LaMnAl3 (space group Pm-3m) was studied in AM05, where its DOS near E$_F$ (about ±0.4 eV) equals 0.384 states/eV per atom. The (110) surface of cubic intermetallic WCr (space group Pm-3m) (t$_{film}$ = 10.6 Å) was studied in HSE12, where its calculated bandgap energy equals 0.00 eV. Au7Cd2Ag (space group Cm) was studied in N12, where its DOS near E$_F$ (about ±0.4 eV) equals 0.281 states/eV per atom and its excess enthalpy over a mechanical mixture of C2/m Au$_7$Ag$_3$ and C2/m Au$_7$Cd$_3$ equals -8.809 meV/atom. Within DFT-PBEsol, tetragonal calcium platinum aluminum germanide (CaPt$_2$AlGe) (space group P4/nmm) is found to have a bulk modulus of 118 GPa. Within HSEsol, orthorhombic Ti$_4$GeN$_2$O (space group Amm2) is found to have a DOS near E$_F$ (about ±0.4 eV) of 0.368 states/eV per atom. The (001) surface of monoclinic palladium platinum arsenide (PdPtAs$_4$) (space group P2$_1$/c) (t$_{film}$ = 9.0 Å) was studied in DFT-PBEsol, where its DOS near E$_F$ (about ±0.2 eV) equals 0.422 states/eV per atom. Within DFT-r2SCAN, a cadmium substitutional on indium in tetragonal intermetallic SrHg$_2$In$_2$ (space group I4/mmm) (substituted fraction x = 1/10) is found to have a DOS near E$_F$ (about ±0.4 eV) of 0.378 states/eV per atom. A neutral Ta vacancy in Ti3TaN (space group Pm-3m) (40-atom cell, from the pure elements) was studied in r2SCAN+D3(BJ), where its formation energy E$_f$ equals 2.37 eV. Within PET-OMat-S (machine-learned potential), the (111) surface of cubic hafnium aluminum nitride (Hf$_6$Al$_2$N) (space group Fm-3m) (t$_{film}$ = 20.1 Å) is found to have a surface energy of 1.62 J/m2. A silver substitutional on cadmium in monoclinic Cu$_2$CdGeS$_3$Se (space group Cm) (substituted fraction x = 1/4) was studied in DFT-HSE06 (remark: doubtful: it includes the strain energy of another functional's geometry), where its substitutional energy equals 1.64 eV. The (010) surface of monoclinic SrCoTeO$_5$ (space group C2/c) (t$_{film}$ = 9.4 Å) was studied in DFT-PBEsol, where its vacuum work function equals 4.70 eV. Within DFT-r2SCAN, Se substituting for S (next to 2 Mg and 2 Zn) in MgZn3S4 (space group Pmm2) (1 in 16) is found to have a substitutional energy of 0.42 eV. Within DFT-r2SCAN, rhombohedral LaYSbBi (space group R3m) is found to have a DOS near E$_F$ (about ±0.4 eV) of 0.130 states/eV per atom. The (010) surface of monoclinic Pb$_3$SeTe$_2$ (space group C2/c) (t$_{film}$ = 13.4 Å) was studied in DFT-r2SCAN, where its surface energy equals 0.29 J/m2. An aluminum substitutional on palladium (4-fold site) in trigonal palladium silicide (Pd$_2$Si) (space group P31m) (substituted fraction x = 1/18) was studied in DFT-HSE06 (remark: doubtful: it includes the strain energy of another functional's geometry), where its substitutional energy equals 1.43 eV. Within AM05, a neutral gallium vacancy (site 2 of 5) in rhombohedral indium gallium aluminum arsenide (InGa$_5$AlAs$_7$) (space group R3m) (cell size N$_{atoms}$ = 42) (remark: doubtful) is found to have a total spin magnetic moment of the cell of 1 Bohr magnetons. Within DFT-PBEsol, F substituting for O (next to 4 Gd) in Gd2Ti2O7 (space group Fd-3m) (1 in 28) is found to have a total spin magnetic moment of the cell of 55 Bohr magnetons and a largest on-site spin moment of 6.811 Bohr magnetons. Within DFT-HSE06, a fluorine substitutional on oxygen (site 1 of 2) in monoclinic La$_6$CN$_2$O$_3$ (space group C2/m) (11.1% F doping) is found to have a DOS near E$_F$ (about ±0.4 eV) of 0.219 states/eV per atom. Within r2SCAN+D3(BJ), a sheet of beta-TeI (space group C2/m) (1 layer) is found to have an energy of cleavage of 0.24 J/m2. Within DFT-PBEsol, a tantalum substitutional on titanium in tetragonal intermetallic TiMn$_3$Ir$_2$Al$_2$ (space group P-4m2) (substituted fraction x = 1/4) (remark: doubtful) is found to have a lattice constant a of 4.178 Å, a c lattice constant of 5.916 Å, an average nearest-neighbor distance at the 8-coordinate dopant site of 2.599 Å and a volumetric strain based on volume per atom of 0.608 %. Within optB86b-vdW+U, monoclinic MoTlOI$_4$ (space group C2) (remark: not the ground state) is found to have a magnetic moment per atom of 0.14 μB per atom. Within PET-OMAD-S (machine-learned potential), Sr substituting for V in D022 VAl3 (space group I4/mmm) (1 in 9) is found to have a substitutional energy of 3.20 eV. orthorhombic intermetallic Be$_2$Zr (space group Cmmm) was studied in DFT (LDA), where its DOS near E$_F$ (about ±0.4 eV) equals 0.737 states/eV per atom. Within DFT-HSE06, Cl substituting for I in KHBrI (space group Pm) (1 in 8) is found to have a lattice constant a of 4.884 Å, a lattice constant b of 4.688 Å, a c lattice constant of 6.991 Å, a d$_{avg}$ (doped site to nearest atom) of 1.833 Å and a volumetric strain based on volume per atom of -3.292 %.